{"compound": "m-HfO2(-111) fluorinated to 18.3 F per nm²", "system": "reaction HfBr4* → Hf vacancy + HfBr4(g) at a top Hf atom (originally bonded to 6 F; already out on the surface, 6.3 Å from its lattice site), in a rebuilt form of the surface, 1.31 nm² cell", "method": "HSE06-D3(BJ)//r2SCAN+rVV10", "remark": "not checked against measurements; a state may be metastable; the surface has many rebuilt forms, and lower ones may exist; the surface is metastable, as it has a lower form", "etch product desorption energy [eV]": 2.40}